DFT results

Crystal & Symmetry & Case & Theory & Net spin on all the Al atoms [electrons] & Net spin on all the Li atoms [electrons] & Net spin on all the N atoms [electrons] \\
\hline
wurtzite AlN & P63mc & Li on Al's site next to a vacancy of N, charge +2, spin 1/2, about Cs symmetry & r2SCAN on HSE06 geometries & 0.00 & 0.03 & 0.98 \\